According to r2SCAN+rVV10, Cs₂Te₅ (space group Cmcm) has a maximum phonon frequency of 174 cm-1, a maximum longitudinal phonon frequency at the Gamma point of 172 cm-1, a phonon band centre of 76 cm-1, a ΘD from the first moment of the phonon DOS of 145 K, a maximum phonon gap width Δω_max of 34 cm-1 and an energy of zero-point lattice vibrations of 14.1 meV/atom.